gas-phase dissociative electron attachment e⁻ + Y(OH)(OiPr)2 → Y(OiPr)2 + OH⁻
functional: r²SCAN-D4//ωB97X-D3(BJ)
remark: not checked against measurements
thermochemical threshold energy at 0 K: 3.47 eV

gas-phase ion-pair formation e⁻ + Mo(NtBu)Cl → Mo(NtBu)⁺ + Cl⁻ + e⁻
functional: CCSD(T)//ωB97X-D3(BJ)
remark: not checked against measurements; some of this molecule's thresholds have a large triples correction
thermochemical threshold energy at 0 K: 7.47 eV

gas-phase dissociative ionization e⁻ + NbF5(OMe2) → NbF5 + Me2O⁺ + 2 e⁻
functional: B2GP-PLYP-D3(BJ)//ωB97X-D3(BJ)
remark: not checked against measurements
thermochemical threshold energy at 0 K: 10.88 eV

the gas-phase dissociative electron attachment e⁻ + BMe3(NMe3) → BMe2(NMe3) + CH3⁻
functional: CCSD(T)//ωB97X-D3(BJ)
remark: not checked against measurements
thermochemical threshold energy at 0 K: 3.99 eV

the gas-phase dissociative ionization e⁻ + Ti(CH2Ph)Cl3 → TiCl3⁺ + CH2Ph + 2 e⁻
functional: r²SCAN-D4//ωB97X-D3(BJ)
remark: not checked against measurements
thermochemical threshold energy at 0 K: 10.58 eV

gas-phase dissociative ionization e⁻ + TaCl3(OiPr)2 → TaCl3(OiPr)⁺ + OiPr + 2 e⁻
functional: PBE0-D3(BJ)//ωB97X-D3(BJ)
remark: not checked against measurements
thermochemical threshold energy at 0 K: 10.43 eV

gas-phase dissociative ionization e⁻ + AsCl2(OiPr) → AsCl2⁺ + OiPr + 2 e⁻
functional: PBE0-D3(BJ)//ωB97X-D3(BJ)
remark: not checked against measurements
thermochemical threshold energy at 0 K: 11.76 eV

the gas-phase dissociative ionization e⁻ + Sc(OH)(OEt)2 → Sc(OEt)2 + OH⁺ + 2 e⁻
functional: PBE0-D3(BJ)//ωB97X-D3(BJ)
remark: not checked against measurements
thermochemical threshold energy at 0 K: 18.16 eV